{"formula": "MgWO4", "sg": "P2/c", "case": "evaluated at temperature T = 300 K", "xc": "r²SCAN", "cubic-to-harmonic force ratio in percent at classical thermal displacements": 14, "Γ_4ph as a percentage of Γ_total for heat-carrying phonons": 6, "coherences' conductivity κC as a percentage of total lattice thermal conductivity": 5}
{"formula": "AgNO3", "sg": "R3c", "xc": "r²SCAN", "electronic contribution to the dielectric constant": 3.42, "ionic dielectric constant": 4.04, "n": 1.85, "linear birefringence": 0.358, "normal-incidence reflectance below the band gap": 0.089, "electronic polarizability αe [Å³ per formula unit]": 6.70, "experimental value": "AgNO3 (Pbca): refractive index = 1.729 (at 589 nm)"}
{"formula": "BaTiN2", "sg": "P4/nmm", "xc": "r2SCAN + SOC", "remark": "The undoped crystal's own electrons and holes change the coefficient by 10 μV/K or more up to 10¹⁸ per cm³ at 900 K, and the second set's often at heavier doping and lower temperature too. Those values hang on the gap, and on giving electrons and holes the same relaxation time. r2SCAN usually makes a gap too narrow. HSE06 gives these bands a gap of 1.74 eV", "Seebeck coefficient α at 600 K without doping [μV K⁻¹]": -362, "Seebeck coefficient α at 900 K without doping [μV K⁻¹]": -212}
{"formula": "LaCuTeS", "sg": "P21/c", "case": "evaluated at temperature T = 300 K", "xc": "r²SCAN", "median mean free path of heat-carrying phonons [nm]": 28, "median group velocity vg of the heat carriers [km/s]": 2.0, "median phonon scattering time for heat-carrying modes [ps]": 13}
{"formula": "BiCdS2Br", "sg": "C2/m", "xc": "r²SCAN", "remark": "without LO-TO splitting", "ω_max(Γ) [cm^-1]": 303}
{"formula": "Ba3SrRhO6", "sg": "R-3c", "xc": "r²SCAN", "Ba root mean square displacement (1D RMSD) at 298 K [Å]": 0.083, "Sr root mean square displacement (1D RMSD) at 298 K [Å]": 0.079, "Rh root mean square displacement (1D RMSD) at 298 K [Å]": 0.062, "O root mean square displacement (1D RMSD) at 298 K [Å]": 0.089}
{"formula": "BaY2Se4", "sg": "Pnma", "case": "at 300 K", "xc": "r2SCAN+rVV10", "median group velocity of heat-carrying phonons along the direction of highest thermal conductivity [km/s]": 1.4, "median τ of heat-carrying phonons along the κ_max direction [ps]": 8.8}
{"formula": "ZrTiN2", "sg": "P4/mmm", "xc": "r²SCAN", "(1/ρ)(dρ/dT) at 300 K [% per K]": 0.39, "specific electrical resistance at 77 K [uOhm cm]": 3.2, "lowest 8 nm nanowire resistivity among the three axes at 300 K [uOhm cm]": 27, "current-weighted MFP at 300 K [nm]": 2.8, "Drude momentum relaxation time at 300 K [fs]": 3.2, "carrier thermal conductivity at 300 K according to the Wiedemann–Franz law [W/(m K)]": 29}
{"formula": "Ba2CaReO6", "sg": "P-1", "xc": "PBEsol+U", "frequency of the strongest IR mode [cm^-1]": 599, "integrated intensity of the strongest infrared absorption band [km/mol]": 3077, "summed IR intensity ΣI_IR [km/mol]": 10261, "highest longitudinal-optic (LO) polar mode frequency [cm^-1]": 651}
{"formula": "Ti2Sn3O10", "sg": "Cmm2", "xc": "r²SCAN", "highest longitudinal-optic (LO) polar mode frequency [cm^-1]": 781}
{"formula": "δ′-NbN", "case": "evaluated at temperature T = 600 K", "xc": "r²SCAN", "remark": "metallic, and in good metals electrons carry most of the heat; by r2SCAN, their part is 41 W/(m K) at 300 K; the lattice part leaves out scattering by electrons, so may be too high", "lattice thermal conductivity (kL) [W/(m K)]": 60, "phonon thermal conductivity of the isotopically pure crystal [W/(m K)]": 60, "lattice thermal conductivity of a polycrystal with 100 nm grains [W/(m K)]": 32, "phonon thermal diffusivity Dph [mm²/s]": 17, "CV/V [MJ/(m³ K)]": 3.58, "anharmonic phonon line width in % of frequency (heat-capacity-weighted average)": 0.74}
{"formula": "half-Heusler TiCoSb", "sg": "F-43m", "case": "evaluated at temperature T = 600 K", "xc": "r²SCAN", "median mean free path of heat-carrying phonons [nm]": 40, "median group velocity vg of the heat carriers [km/s]": 3.1, "median phonon scattering time for heat-carrying modes [ps]": 11}
{"formula": "Ba3Al2F12", "sg": "Pnnm", "xc": "HSE", "electronic contribution to the dielectric constant": 2.22, "n": 1.49, "linear birefringence": 0.003, "normal-incidence reflectance below the band gap": 0.039, "electronic polarizability αe [Å³ per formula unit]": 16.5}
{"formula": "NiAlS2", "sg": "I212121", "case": "at 300 K", "xc": "r²SCAN", "median mean free path of heat-carrying phonons [nm]": 58, "median group velocity vg of the heat carriers [km/s]": 2.9, "median phonon scattering time for heat-carrying modes [ps]": 18}
{"formula": "BaSrMnSe3", "sg": "Pnma", "xc": "r2SCAN+rVV10", "Ba root mean square displacement (1D RMSD) at 298 K [Å]": 0.102, "Sr root mean square displacement (1D RMSD) at 298 K [Å]": 0.115, "Mn root mean square displacement (1D RMSD) at 298 K [Å]": 0.106, "Se root mean square displacement (1D RMSD) at 298 K [Å]": 0.105}
{"formula": "AgScP2Se6", "sg": "P-31c", "xc": "r2SCAN+rVV10", "slope of ω(P) for the highest-energy phonon [cm-1/GPa]": 2.5, "mode Grüneisen parameter γ(ω_max)": 0.12, "minimum mode Grüneisen parameter γ_min (ω ≥ 50 cm-1)": -0.1, "K [GPa]": 24}
{"formula": "Zn2AlAsO6", "sg": "C2/c", "case": "evaluated at temperature T = 300 K", "xc": "r²SCAN", "lattice thermal conductivity (kL) [W/(m K)]": 11, "phonon thermal conductivity of the isotopically pure crystal [W/(m K)]": 11, "lattice thermal conductivity of a polycrystal with 100 nm grains [W/(m K)]": 5.6, "phonon thermal diffusivity Dph [mm²/s]": 3.9, "CV/V [MJ/(m³ K)]": 2.91, "anharmonic phonon line width in % of frequency (heat-capacity-weighted average)": 1.5}
{"formula": "MgZnO2", "sg": "R-3m", "case": "evaluated at temperature T = 600 K", "xc": "r²SCAN", "median mean free path of heat-carrying phonons [nm]": 4.4, "median group velocity vg of the heat carriers [km/s]": 3.9, "median phonon scattering time for heat-carrying modes [ps]": 1.2}
{"formula": "LaAlTe2", "sg": "Pm", "case": "at 600 K", "xc": "r2SCAN+rVV10", "frequency ω at which the normalized cumulative κL of 100 nm grains reaches 50% [cm^-1]": 59, "frequency ω at which the normalized cumulative κL of 100 nm grains reaches 90% [cm^-1]": 112}
{"formula": "MoO2Cl2·H2O", "sg": "Pmn21", "case": "electrons in the conduction band", "xc": "r2SCAN + SOC", "Seebeck coefficient (1e+18 cm⁻³ doping, 900 K) [μV K⁻¹]": -815, "Seebeck coefficient (1e+19 cm⁻³ doping, 900 K) [μV K⁻¹]": -616, "Seebeck coefficient (1e+20 cm⁻³ doping, 900 K) [μV K⁻¹]": -418, "Seebeck coefficient (1e+21 cm⁻³ doping, 900 K) [μV K⁻¹]": -214}
{"formula": "KGaPH", "sg": "P3m1", "case": "evaluated at temperature T = 300 K", "xc": "r²SCAN", "frequency below which phonons contribute 50% of κL [cm^-1]": 68, "frequency below which phonons contribute 90% of κL [cm^-1]": 133}
{"formula": "ZrSnO4", "sg": "Cmmm", "case": "hole carriers", "xc": "HSE06 + SOC", "maximum power factor per unit relaxation time (PF/τ) at 300 K [×10¹⁰ W/(m K² s)]": 5.3, "maximum power factor per unit relaxation time (PF/τ) at 600 K [×10¹⁰ W/(m K² s)]": 15, "maximum power factor per unit relaxation time (PF/τ) at 900 K [×10¹⁰ W/(m K² s)]": 29}
{"formula": "Pb5Zr3Ti2O15", "sg": "Cm", "xc": "r²SCAN", "static dielectric constant": 96.6, "experimental value": "PbZr0.6Ti0.4O3 (alloy): static permittivity = 608 (film, at 1 kHz, random orientation)"}
{"formula": "SbO(PO4)", "sg": "C2/c", "case": "holes", "xc": "r2SCAN + SOC", "Seebeck coefficient (1e+18 cm⁻³ doping, 300 K) [μV K⁻¹]": 736, "Seebeck coefficient (1e+19 cm⁻³ doping, 300 K) [μV K⁻¹]": 538, "Seebeck coefficient (1e+20 cm⁻³ doping, 300 K) [μV K⁻¹]": 343, "Seebeck coefficient (1e+21 cm⁻³ doping, 300 K) [μV K⁻¹]": 162}
{"formula": "PdGeSeS2", "sg": "C2/m", "case": "hole carriers", "xc": "HSE06 + SOC", "maximum power factor per unit relaxation time (PF/τ) at 300 K [×10¹⁰ W/(m K² s)]": 5.4, "maximum power factor per unit relaxation time (PF/τ) at 600 K [×10¹⁰ W/(m K² s)]": 13, "maximum power factor per unit relaxation time (PF/τ) at 900 K [×10¹⁰ W/(m K² s)]": 24}
{"formula": "luzonite Ga3AlAs4", "case": "Al 2p core electrons, reference: aluminium, in space group 225", "xc": "r²SCAN", "VBM-referenced binding energy (BE) [eV]": 72.81, "ΔBE [eV]": 0.11, "initial-state core-level shift [eV]": -0.46, "final-state contribution to the CLS [eV]": 0.57}
{"formula": "LaSnF7", "sg": "P21/c", "xc": "r²SCAN", "La root mean square displacement (1D RMSD) at 298 K [Å]": 0.084, "Sn root mean square displacement (1D RMSD) at 298 K [Å]": 0.084, "F root mean square displacement (1D RMSD) at 298 K [Å]": 0.138}
{"formula": "Sr6Ta2O11", "sg": "P1", "xc": "r²SCAN", "maximum longitudinal piezoelectric stress coefficient [C/m²]": 0.19, "longitudinal piezoelectric d constant maximised over direction [pC/N]": 1.9, "largest shear piezoelectric strain coefficient [pC/N]": 4.2, "absolute value of the hydrostatic piezoelectric charge coefficient [pC/N]": 0.2, "maximum longitudinal piezoelectric voltage coefficient [mV m/N]": 14.4, "max. coupling kt² [%]": 0.2}
{"formula": "Cs3Al2F9", "sg": "P63/mmc", "case": "evaluated at temperature T = 300 K", "xc": "r²SCAN", "lattice thermal conductivity along the a axis within a single 100 nm grain [W/(m K)]": 0.72, "lattice thermal conductivity along the b axis within a single 100 nm grain [W/(m K)]": 0.72, "lattice thermal conductivity along the c axis within a single 100 nm grain [W/(m K)]": 0.91}
{"formula": "TeO3", "sg": "Pnma", "xc": "r²SCAN", "shortest Te–O bond length [Å]": 1.91}
{"formula": "PdSeO3", "sg": "C2/m", "case": "evaluated at temperature T = 600 K", "xc": "r2SCAN+rVV10", "frequency ω at which the normalized cumulative κL of 100 nm grains reaches 50% [cm^-1]": 57, "frequency ω at which the normalized cumulative κL of 100 nm grains reaches 90% [cm^-1]": 249}
{"formula": "ScMo2O7F", "sg": "P2/c", "xc": "HSE", "electronic contribution to the dielectric constant": 4.00, "n": 2.00, "linear birefringence": 0.169, "normal-incidence reflectance below the band gap": 0.111, "electronic polarizability αe [Å³ per formula unit]": 17.2}